Crystal & Symmetry & Case & Method & Remark & Result \\
\hline
the reaction RhF4* → RhF3* + F* on Al/Rh-terminated RhAl(110) & - & - & optB88-vdW//rev-vdW-DF2 & the same calculation in rev-vdW-DF2 missed its lab check; further bonds break past the saddle; the top lies below the separated reactants or products & activation barrier from the adsorbed reactant 0.39 eV \\
reaction Ru(Me-amd)2(CO)2(g) + Si2H6(g) → Ru(s) + 2 SiH3N(C(CH3)(NCH3))(CH3)(g) + 2 CO(g) & - & Me-amd: N,N'-dimethylacetamidinate & r2SCAN+rVV10//rev-vdW-DF2 & this method missed its lab check, putting depositions too far uphill & electronic reaction energy 0.84 eV; reaction free energy with each gas at 1 bar (200 °C) -0.62 eV; reaction free energy with each gas at 1 bar (300 °C) -0.91 eV; reaction free energy with each gas at 1 bar (400 °C) -1.19 eV \\
SnF3(OH) → SnF2(OH) + F (gas phase) & - & - & r2SCAN-D4//ωB97X-D3(BJ) & not checked against measurements & bond dissociation energy at 0 K 4.53 eV \\
gas-phase electron-impact dissociative ionization RuF(CO)4 + e⁻ → F⁺ + Ru(CO)4 + 2e⁻ & - & - & B2GP-PLYP-D3(BJ)//ωB97X-D3(BJ) & not checked against measurements & thermochemical threshold energy at 0 K 20.57 eV \\
wurtzite-phase GaN (0001) layer between two grounded Ta-terminated TaN (111) contacts & - & 8 cation planes thick, rock-salt TaN strained to fit the film, single domain, planes counted from the interface that the polarization points away from & r2SCAN+rVV10 & not checked against measurements; an interface reacted & density of states at the Fermi level in cation plane 7 0.050 per eV per cation; density of states at the Fermi level in cation plane 8 0.15 per eV per cation \\
SnH2(OH2) → SnH(OH2) + H (gas phase) & - & - & CCSD(T)//ωB97X-D3(BJ) & not checked against measurements & bond dissociation energy at 0 K 2.75 eV \\
SiF3N(CH3)2* → SiF2N(CH3)2* + F* on the Si-terminated Mo3Si(110) surface & - & - & harmonic transition-state theory on RPBE//rev-vdW-DF2 & the barrier may be too low, as DFT didn't follow the whole path; DFT didn't follow the whole path & log10 of the backward rate constant in s⁻¹ (300 °C, per site at unit coverages) -0.6; log10 of the reaction probability per collision from the gas (300 °C) -17.0 \\
alpha-quartz SiO2 & P3221 & P on Si's site next to interstitial O, charge 0, spin 1/2, about C2 symmetry, nucleus: Si with 4 O at 1.61 to 1.62 Å, 3.2 Å from the atom with the most spin, mean of 2 alike & PBEsol on HSE06 geometries & - & net spin on the atom (in its Voronoi cell) 0.001 electrons \\
ordered Hf0.5Zr0.5O2 & No. 7 & F substitutional on O (F_O), polar orthorhombic phase, Hf and Zr in alternate (001) planes, charge 0, spin 1/2, on the O site with 1 Hf and 2 Zr at a mean 2.11 Å, about C1 symmetry, nucleus: Zr with 7 O at 2.07 to 2.22 Å, 3.33 Å from the atom with the most spin & r2SCAN on HSE06 geometries & - & net spin on the atom (in its Voronoi cell) 0.107 electrons \\
a-InGaZnO (In:Ga:Zn = 10:1:1) & - & In atom (bonded to 6 O; 2.57 Å from the defect) at interstitial H (charge -1; as H on metal; nearest metals In at 1.9 Å, In at 2.2 Å, In at 2.6 Å, In at 3.2 Å and In at 3.3 Å) & r²SCAN & such values missed their lab check, which had only other elements; a learned potential made the glass; usually not the lowest form at this charge & quadrupole coupling C_Q of ¹¹⁵In 123 MHz; field-gradient asymmetry η 0.81 \\
thermal ALD of Mo on Mo(110) using MoCl4 and H2 & - & doses: 10 Pa for 2 s then 100 Pa for 10 s, with 5 s purges & a mean-field microkinetic model on optB88-vdW//rev-vdW-DF2 (worse than guessing on published processes) & this model missed its lab check; self-limited growth & net Mo growth per cycle (400 °C) 0.52 atoms/nm² \\
a single Nb adatom on monolayer MoS2 & - & - & rev-vdW-DF2 & the same calculation in r2SCAN+rVV10 missed its lab check on metal adatoms & adsorption energy from the free atom (negative if bound) -2.948 eV \\
rock-salt MgO with 5 Be for Mg in 16 formula units & - & one quasi-random cell, stress-free, space group P1, pseudocubic axes a ≤ b ≤ c & GGA-PBEsol & not checked against measurements; includes local shifts around the defects & mean polar displacement of Mg along a 0.029 Å; mean polar displacement of Mg along b 0.006 Å; mean polar displacement of Mg along c 0.156 Å; ionic polarization from formal charges 58.4 μC/cm² \\
gaseous YCl2(SH) & - & name: dichloro(sulfanyl)yttrium & ωB97M-V//ωB97X-D3(BJ) & - & Y 5s share of the extra electron's orbital in the relaxed anion 42 %; Y 4d share of the extra electron's orbital in the relaxed anion 35 %; share of the extra electron's orbital in the relaxed anion that lies outside the free atoms' occupied shells 20 %; root-mean-square radius of the extra electron's orbital in the relaxed anion 2.1 Å \\
β-Ga2O3 (C2/m) containing Zr_Ga defects at 9.5×10²⁰ cm⁻³ (2.5% of all Ga sites) & - & periodic neutral impurity centers, 6 O in the first coordination shell, pristine r2SCAN lattice vectors, non-SOC calculation & LAK on r2SCAN geometries & not checked against measurements & dopant scattering potential for electrons (rms matrix element times cell volume, between states 0.67 Å⁻¹ apart and 1.19 eV from the band edge) 17 eV Å³ \\
the gas-phase ion-pair formation e⁻ + AsH2(iPr) → AsH(iPr)⁺ (rearranged) + H⁻ + e⁻ & - & - & CCSD(T)//ωB97X-D3(BJ) & not checked against measurements & thermochemical threshold energy at 0 K 10.21 eV \\